Within r²SCAN with HSE06 band edges, B substituting for C in ScAlCO in P6₃mc is found to have a number of unpaired spins in charge state 0 of 1 and a number of unpaired spins in charge state -1 of 0.00.
Within r²SCAN with HSE06 band edges, Ta in an interstitial position in diamond cubic Si in Fd3̄m is found to have a number of unpaired spins in charge state +2 of 3, a number of unpaired spins in charge state 0 of 1 and a number of unpaired spins in charge state -1 of 0.00.
Within r²SCAN with HSE06 band edges, an O vacancy defect in Y₄Al₄O₁₁ in P1 (1a (0.22, 0.84, 0.71)) (remark: The perfect crystal gains by a distortion that a defect or a carrier set off in another calculation, so it is probably unstable at 0 K, and these numbers are for the undistorted form) is found to have a number of unpaired spins in charge state +1 of 1, a number of unpaired spins in charge state 0 of 0.00, a number of unpaired spins in charge state -1 of 1 and a number of unpaired spins in charge state -2 of 0.00.
A Sr interstitial in Sr₂GeO₄ in Pna2₁ was studied in r²SCAN with HSE06 band edges (remark: further charges may be stable), where its number of unpaired spins in charge state +2 equals 0.00 and its number of unpaired spins in charge state +1 equals 1.
S substituting for F in Ba₂Mg₃F₁₀ in C2/m (on the 4i (0.37, 0, 0.26) site) was studied in r²SCAN with HSE06 band edges (remark: further charges may be stable), where its number of unpaired spins in charge state +3 equals 0.00, its number of unpaired spins in charge state +2 equals 1, its number of unpaired spins in charge state +1 equals 0.00, its number of unpaired spins in charge state 0 equals 1 and its number of unpaired spins in charge state -1 equals 0.00.
C substituting for N in Ba₂ZnN₂ in I4/mmm was studied in r²SCAN with HSE06 band edges, where its number of unpaired spins in charge state +1 equals 2, its number of unpaired spins in charge state 0 equals 1 and its number of unpaired spins in charge state -1 equals 0.00.
Within r²SCAN+rVV10 with HSE06 band edges, Zn vacancy in ZnAlSbTe in R3m (remark: further charges may be stable) is found to have a number of unpaired spins in charge state -1 of 1 and a number of unpaired spins in charge state -2 of 0.00.
Within r²SCAN with HSE06 band edges, a Zn vacancy defect in ordered ZnSe₀.₅S₀.₅ in P4̄m2 is found to have a number of unpaired spins in charge state +2 of 0.00, a number of unpaired spins in charge state 0 of 0.00, a number of unpaired spins in charge state -1 of 1 and a number of unpaired spins in charge state -2 of 0.00.
N substituting for O in CaSe₂O₅ in Pbca (Wyck. 8c, x/a = 0.24, y/b = 0.13, z/c = 0.77) was studied in r²SCAN with HSE06 band edges, where its number of unpaired spins in charge state +3 equals 0.00, its number of unpaired spins in charge state +2 equals 1, its number of unpaired spins in charge state +1 equals 0.00, its number of unpaired spins in charge state 0 equals 1 and its number of unpaired spins in charge state -1 equals 0.00.
Within r²SCAN+rVV10 with HSE06 band edges, Zn substituting for In in In₂Se₃ in Imm2 (remark: further charges may be stable) is found to have a number of unpaired spins in charge state 0 of 1 and a number of unpaired spins in charge state -1 of 0.00.
Within r²SCAN with HSE06 band edges, F substituting for O in AgNO₃ in R3c is found to have a number of unpaired spins in charge state +1 of 0.00, a number of unpaired spins in charge state 0 of 1 and a number of unpaired spins in charge state -1 of 0.00.
Li on Sr's site in celestine (SrSO4) in Pnma was studied in r²SCAN with HSE06 band edges (remark: further charges may be stable), where its number of unpaired spins in charge state 0 equals 1 and its number of unpaired spins in charge state -1 equals 0.00.
Within r²SCAN+rVV10 with HSE06 band edges, a Nb vacancy defect in Nb₂Se₉ in P1̄ (on the 2i (0.41, 0.4, 0.36) site) (remark: further charges may be stable) is found to have a number of unpaired spins in charge state 0 of 1, a number of unpaired spins in charge state -1 of 0.00 and a number of unpaired spins in charge state -3 of 0.00.
An O vacancy defect in HfOS in P2₁3 was studied in r²SCAN with HSE06 band edges (remark: further charges may be stable), where its number of unpaired spins in charge state +2 equals 0.00, its number of unpaired spins in charge state +1 equals 1 and its number of unpaired spins in charge state 0 equals 0.00.
Sb substituting for Sn in Cu₂CdSnSe₂S₂ in C2 was studied in r²SCAN with HSE06 band edges, where its number of unpaired spins in charge state +1 equals 0.00 and its number of unpaired spins in charge state 0 equals 1.
Within r²SCAN+rVV10 with HSE06 band edges, As substituting for Se in CuP₂Se in Pbca is found to have a number of unpaired spins in charge state 0 of 1 and a number of unpaired spins in charge state -1 of 0.00.